{"compound": "Cr2VWN4", "space_group": "No. 156", "method": "PBEsol", "remark": "doubtful: the average over energy may be far from the value at the Fermi level itself, and can even change the other way", "near-Fermi-level density of states (DOS, window half-width ≈ 0.2 eV) [states/eV per atom]": 0.595}
{"compound": "Ni2AgSn4", "space_group": "No. 166", "method": "r²SCAN", "near-Fermi-level density of states (DOS, window half-width ≈ 0.2 eV) [states/eV per atom]": 0.332}
{"compound": "YGa", "space_group": "No. 63", "system": "+1% uniaxial strain along [100]", "method": "BEEF-vdW", "near-Fermi-level density of states (DOS, window half-width ≈ 0.2 eV) [states/eV per atom]": 0.840, "avg. Fermi velocity vF [10⁵ m/s]": 2.934}
{"compound": "KHgH3", "space_group": "No. 221", "method": "LDA", "near-Fermi-level density of states (DOS, window half-width ≈ 0.2 eV) [states/eV per atom]": 0.110}